PtPd$_{3}$Te$_{8}$ (C2/m, monoclinic), bromine substitutional on tellurium (Br$_{Te}$) (site 2 of 3), 1 in 24 by r2SCAN-L => DOS within ~0.4 eV of E$_{F}$ 0.470 states/eV per atom
Cd$_{3}$Zn$_{4}$S$_{7}$ (Cm, monoclinic), neutral sulfur vacancy (V$_{S}$) (site 4 of 7), 28-atom cell, from the pure elements by r2SCAN+D3(BJ) => energy of formation 2.89 eV
Si$_{3}$C (P$\bar{6}$m2, hexagonal), phosphorus substitutional on carbon (P$_{C}$), 1 in 8 by hybrid DFT (HSE06) => DOS within ~0.4 eV of E$_{F}$ 0.100 states/eV per atom
BaZn$_{2}$Al (R$\bar{3}$m, rhombohedral) by SevenNet-l3i5 (machine-learned potential) => average volume per atom 26.0 Å³ per atom